Simulation summary

the MgNi4Ga3 (10-10) surface (R-3m) (5.9 Å film) was studied in GGA-PBEsol, where its γ_surf equals 1.7 J/m^2. The (110) surface of Co3PtNi2 (C2/m) (9.7 Å film) was studied in PET-OMat-S (machine-learned potential), where its γ_surf equals 2.3 J/m^2. Within GGA-PBEsol, the SrLaAgSe3 (100) surface (P21/m) (7.6 Å film) is found to have a γ_surf of 0.7 J/m^2. Within AM05, the NaLiZnSe2 (010) surface (C2/m) (8.1 Å film) (remark: doubtful: it includes the strain energy of another functional's geometry) is found to have a γ_surf of 0.5 J/m^2. Within HSEsol, the PbTe2 (001) surface (Pa-3) (3.8 Å film) (remark: doubtful: it includes the strain energy of another functional's geometry) is found to have a γ_surf of 0.3 J/m^2. the Y5Cu4Al (110) surface (P4/mmm) (7.3 Å film) was studied in r²SCAN, where its γ_surf equals 1.2 J/m^2. Within r2SCAN+D3(BJ)-ATM, the Ca3Mg3In2Ga (10-10) surface (P-62m) (20.6 Å film) is found to have a γ_surf of 1.0 J/m^2. Within GGA-PBEsol, the Ni3Cu (11-20) surface (R-3m) (3.7 Å film) is found to have a γ_surf of 2.5 J/m^2. Within r2SCAN+D3(BJ)-ATM, the pyrite-type RhO2 (111) surface (8.3 Å film) is found to have a γ_surf of 1.7 J/m^2. the Au2Cu (001) surface (I4/mmm) (5.7 Å film) was studied in GGA-PBEsol, where its γ_surf equals 1.0 J/m^2. Within HSE12s, the FePt2 (001) surface (I4/mmm) (17.0 Å film) (remark: doubtful: it includes the strain energy of another functional's geometry) is found to have a γ_surf of 1.3 J/m^2. the Cd5SSeTe3 (11-20) surface (R3m) (8.9 Å film) was studied in PET-OMat-S (machine-learned potential), where its γ_surf equals 0.2 J/m^2. the La3SnSb2 (010) surface (Immm) (9.7 Å film) was studied in r²SCAN, where its γ_surf equals 0.6 J/m^2. the Ru3Pt2Ni (11-20) surface (P3m1) (6.8 Å film) was studied in HSE (remark: doubtful: it includes the strain energy of another functional's geometry), where its γ_surf equals 2.7 J/m^2. Within vdW-DF3-opt1, the LaCuO3 (010) surface (Ama2) (19.0 Å film) (remark: doubtful: it includes the strain energy of another functional's geometry) is found to have a γ_surf of 1.2 J/m^2. the Sc4Pt2CuZn (11-20) surface (R-3m) (4.6 Å film) was studied in MACE-MPA-0 (machine-learned potential), where its γ_surf equals 1.0 J/m^2. Within HISS, the Ag2In (010) surface (Pnma) (6.3 Å film) (remark: doubtful: it includes the strain energy of another functional's geometry) is found to have a γ_surf of 0.8 J/m^2. the CdGaAsS (11-20) surface (R3m) (4.0 Å film) was studied in HSE, where its γ_surf equals 0.4 J/m^2. Within GGA-PBEsol, the Pd2P (311) surface (Fm-3m) (8.5 Å film) is found to have a γ_surf of 1.3 J/m^2. Within r²SCAN, the LaIr2GaGe (100) surface (P4/nmm) (8.4 Å film) is found to have a γ_surf of 1.4 J/m^2. Within optB88-vdW, the Ta2Mo3 (101) surface (P4/mmm) (12.5 Å film) (remark: doubtful: it includes the strain energy of another functional's geometry) is found to have a γ_surf of 3.5 J/m^2. the FePdP (100) surface (P4/nmm) (5.4 Å film) was studied in GGA-PBEsol, where its γ_surf equals 1.9 J/m^2. the PdAu2Zn2 (0001) surface (R-3m) (9.5 Å film) was studied in HISS (remark: doubtful: it includes the strain energy of another functional's geometry), where its γ_surf equals 1.1 J/m^2. the SrTiIr (100) surface (P4/nmm) (10.7 Å film) was studied in r²SCAN, where its γ_surf equals 1.2 J/m^2.